{"compound": "Ni34Tc3O40", "space_group": "I4/mmm", "method": "r2SCAN+U", "remark": "without scattering by spins", "average κL at room temperature without isotope scattering (r2SCAN+U, phonon BTE) [W/(m·K)]": 15.74}
{"compound": "Ni34Re3O40 (nickel rhenium oxide)", "space_group": "I4/mmm, no. 139", "method": "r2SCAN+U", "remark": "without scattering by spins", "average κL at room temperature without isotope scattering (r2SCAN+U, phonon BTE) [W/(m·K)]": 12.94}
{"compound": "Ni34Mn3O40", "space_group": "I4/mmm", "method": "r2SCAN+U", "remark": "without scattering by spins", "average κL at room temperature without isotope scattering (r2SCAN+U, phonon BTE) [W/(m·K)]": 16.70}
{"compound": "K2Ni3Ge5O14", "space_group": "P-1", "method": "r2SCAN+U", "remark": "without scattering by spins", "average κL at room temperature without isotope scattering (r2SCAN+U, phonon BTE) [W/(m·K)]": 1.84}
{"compound": "Na2Mn3O7 (sodium manganese oxide)", "space_group": "P-1, no. 2", "method": "r2SCAN+U", "remark": "without scattering by spins", "average κL at room temperature without isotope scattering (r2SCAN+U, phonon BTE) [W/(m·K)]": 7.91}
{"compound": "Ni34Zr3O40", "space_group": "I4/mmm", "method": "r2SCAN+U", "remark": "without scattering by spins", "average κL at room temperature without isotope scattering (r2SCAN+U, phonon BTE) [W/(m·K)]": 13.06}